| compound | system | functional | remark | result |
|---|---|---|---|---|
| gaseous Ge2H6 | name: digermane | CCSD(T)//ωB97X-D3(BJ) | - | vertical ionization energy 10.38 eV |
| gaseous Al(OEt)2 | name: diethoxoaluminium | PBE0-D3(BJ)//ωB97X-D3(BJ) | not checked against measurements | vertical ionization energy 8.00 eV; adiabatic ionization energy (the cation is rearranged) 6.69 eV; vertical electron affinity 0.98 eV; adiabatic electron affinity 1.43 eV; anion vertical detachment energy 1.83 eV |
| gaseous CoEt(CO)3 | name: tricarbonyl(ethyl)cobalt | r²SCAN-D4//ωB97X-D3(BJ) | not checked against measurements; the double hybrid and the other functionals disagree | vertical ionization energy 7.99 eV; adiabatic ionization energy 7.54 eV; adiabatic electron affinity (the anion is rearranged) 1.50 eV |
| gaseous Si(O)H | name: hydridooxosilicon | PBE0-D3(BJ)//ωB97X-D3(BJ) | not checked against measurements | vertical ionization energy 9.91 eV; adiabatic ionization energy (the cation is rearranged) 6.38 eV; vertical electron affinity 1.64 eV; adiabatic electron affinity 1.89 eV; anion vertical detachment energy 2.00 eV |
| gaseous MoCl3(OMe) | name: trichloro(methoxo)molybdenum | r²SCAN-D4//ωB97X-D3(BJ) | not checked against measurements | vertical ionization energy 8.07 eV; adiabatic ionization energy 7.84 eV; vertical electron affinity 1.14 eV; adiabatic electron affinity 2.16 eV; anion vertical detachment energy 2.91 eV |
| gaseous InMe(OiPr) | name: isopropoxo(methyl)indium | PBE0-D3(BJ)//ωB97X-D3(BJ) | not checked against measurements | vertical ionization energy 7.25 eV; adiabatic ionization energy 6.35 eV; vertical electron affinity 1.21 eV; adiabatic electron affinity 1.67 eV; anion vertical detachment energy 2.00 eV |
| gaseous SnCp(OH) | name: (cyclopentadienyl)(hydroxo)tin | B2GP-PLYP-D3(BJ)//ωB97X-D3(BJ) | not checked against measurements | vertical ionization energy 8.58 eV; adiabatic ionization energy 8.05 eV; vertical electron affinity -0.02 eV; adiabatic electron affinity (the anion is rearranged) 0.48 eV; anion vertical detachment energy (the anion is rearranged) 1.20 eV |
| gaseous TiF4(thf) | name: tetrafluoro(tetrahydrofuran)titanium | ωB97M-V//ωB97X-D3(BJ) | not checked against measurements | vertical ionization energy 11.17 eV; adiabatic ionization energy (the cation is in loosely held pieces) 9.75 eV; vertical electron affinity 0.28 eV; adiabatic electron affinity 1.33 eV; anion vertical detachment energy 2.31 eV |
| gaseous ZnEt(NiPr2) | name: (diisopropylamido)(ethyl)zinc | B2GP-PLYP-D3(BJ)//ωB97X-D3(BJ) | not checked against measurements | vertical ionization energy 7.24 eV; adiabatic ionization energy 6.98 eV |
| gaseous HfF(NMe2)3 | name: tris(dimethylamido)fluorohafnium | ωB97M-V//ωB97X-D3(BJ) | not checked against measurements | vertical ionization energy 8.10 eV; adiabatic ionization energy 7.33 eV |
| gaseous ZrMeF3 | name: trifluoro(methyl)zirconium | B2GP-PLYP-D3(BJ)//ωB97X-D3(BJ) | not checked against measurements | vertical ionization energy 10.66 eV; adiabatic ionization energy 9.70 eV; adiabatic electron affinity 0.33 eV; anion vertical detachment energy 1.37 eV |
| gaseous MgH(NH2) | name: amidohydridomagnesium | B2GP-PLYP-D3(BJ)//ωB97X-D3(BJ) | not checked against measurements | vertical ionization energy 8.81 eV; adiabatic ionization energy 8.53 eV |
| gaseous W(CO)5(PH3) | name: pentacarbonyl(phosphine)tungsten | B2GP-PLYP-D3(BJ)//ωB97X-D3(BJ) | not checked against measurements | vertical ionization energy 8.08 eV; adiabatic ionization energy 7.97 eV; vertical electron affinity 0.21 eV |
| gaseous SiMe3Et | name: ethyltrimethylsilane | CCSD(T)//ωB97X-D3(BJ) | not checked against measurements | vertical ionization energy 10.06 eV; adiabatic ionization energy 8.93 eV |
| gaseous AlMe2(iPr) | name: isopropyldimethylaluminium | r²SCAN-D4//ωB97X-D3(BJ) | this method's mean absolute error is over its lab check's limit | vertical ionization energy 8.43 eV |
| gaseous BCl3(thf) | name: trichloro(tetrahydrofuran)boron | B2GP-PLYP-D3(BJ)//ωB97X-D3(BJ) | not checked against measurements | vertical ionization energy 10.24 eV; adiabatic ionization energy 9.58 eV; adiabatic electron affinity (the anion is rearranged) 1.59 eV; anion vertical detachment energy (the anion is rearranged) 4.67 eV |
| gaseous LaMe | name: methyllanthanum | B2GP-PLYP-D3(BJ)//ωB97X-D3(BJ) | not checked against measurements; not a one-electron transition, so may not be a spectrum's first strong band | vertical ionization energy 5.49 eV |
| gaseous AlH2(PH3) | name: dihydrido(phosphine)aluminium | B2GP-PLYP-D3(BJ)//ωB97X-D3(BJ) | not checked against measurements | vertical ionization energy 6.59 eV; adiabatic ionization energy 5.81 eV; vertical electron affinity 0.34 eV; adiabatic electron affinity 0.69 eV; anion vertical detachment energy 1.04 eV |
| gaseous C2H3F | name: fluoroethylene | B2GP-PLYP-D3(BJ)//ωB97X-D3(BJ) | - | vertical ionization energy 10.49 eV; adiabatic ionization energy 10.14 eV |
| gaseous GaCl(PH3) | name: chloro(phosphine)gallium | r²SCAN-D4//ωB97X-D3(BJ) | not checked against measurements | vertical ionization energy 8.88 eV; adiabatic ionization energy 8.11 eV; vertical electron affinity 0.21 eV; adiabatic electron affinity 0.34 eV; anion vertical detachment energy 0.47 eV |
| gaseous MoClBr2 | name: dibromochloromolybdenum | CCSD(T)//ωB97X-D3(BJ) | not checked against measurements | vertical ionization energy 8.85 eV; adiabatic ionization energy 8.74 eV; vertical electron affinity 1.98 eV; adiabatic electron affinity 2.65 eV; anion vertical detachment energy 3.17 eV |
| gaseous iPr-amd | name: the neutral radical of the N,N'-diisopropylacetamidinato ligand | PBE0-D3(BJ)//ωB97X-D3(BJ) | not checked against measurements | vertical ionization energy 8.64 eV; adiabatic ionization energy (the cation is rearranged) 5.58 eV; vertical electron affinity 1.62 eV; anion vertical detachment energy 1.90 eV |
| gaseous PH2(OSiMe3) | name: (trimethylsiloxy)phosphine | r²SCAN-D4//ωB97X-D3(BJ) | not checked against measurements | vertical ionization energy 9.03 eV; adiabatic ionization energy 8.10 eV |
| gaseous IrCp(NCMe) | name: (acetonitrile)(cyclopentadienyl)iridium | r²SCAN-D4//ωB97X-D3(BJ) | not checked against measurements | vertical ionization energy 5.89 eV; adiabatic ionization energy 5.78 eV; adiabatic electron affinity 1.10 eV; anion vertical detachment energy 1.45 eV |
| gaseous ZrCpH2 | name: (cyclopentadienyl)dihydridozirconium | PBE0-D3(BJ)//ωB97X-D3(BJ) | not checked against measurements | vertical ionization energy 6.60 eV; adiabatic ionization energy 6.23 eV; vertical electron affinity 0.50 eV; adiabatic electron affinity 0.72 eV; anion vertical detachment energy 0.86 eV |
| gaseous Zr(CH2tBu)Cl3 | name: trichloro(neopentyl)zirconium | ωB97M-V//ωB97X-D3(BJ) | not checked against measurements | vertical ionization energy 9.60 eV; adiabatic ionization energy (the cation is rearranged) 8.70 eV; vertical electron affinity 0.75 eV; adiabatic electron affinity 1.30 eV; anion vertical detachment energy 1.80 eV |
| gaseous TiCl2(NH3) | name: amminedichlorotitanium | CCSD(T)//ωB97X-D3(BJ) | not checked against measurements | vertical ionization energy 7.13 eV; adiabatic ionization energy 6.76 eV; vertical electron affinity 0.40 eV |
| gaseous PH2(CF3) | name: (trifluoromethyl)phosphine | r²SCAN-D4//ωB97X-D3(BJ) | this method's mean absolute error is over its lab check's limit | vertical ionization energy 10.80 eV |
| gaseous TaS2 | name: tantalum disulfide | CCSD(T)//ωB97X-D3(BJ) | not checked against measurements | vertical ionization energy 8.17 eV; adiabatic ionization energy 8.18 eV; vertical electron affinity 2.37 eV; adiabatic electron affinity 2.42 eV; anion vertical detachment energy 2.58 eV |
| gaseous PtF4 | name: platinum tetrafluoride | ωB97M-V//ωB97X-D3(BJ) | not checked against measurements | vertical ionization energy 12.98 eV; adiabatic ionization energy 12.78 eV; vertical electron affinity 5.04 eV; adiabatic electron affinity 5.34 eV; anion vertical detachment energy 5.59 eV |
| gaseous SnCl2I | name: dichloroiodotin | PBE0-D3(BJ)//ωB97X-D3(BJ) | not checked against measurements | vertical ionization energy 9.03 eV; adiabatic ionization energy 8.31 eV; adiabatic electron affinity 3.91 eV |
| gaseous Mn(EtCp)2 | name: bis(ethylcyclopentadienyl)manganese | PBE0-D3(BJ)//ωB97X-D3(BJ) | a ground state's spin is unsure | vertical ionization energy 5.63 eV; adiabatic ionization energy 5.63 eV |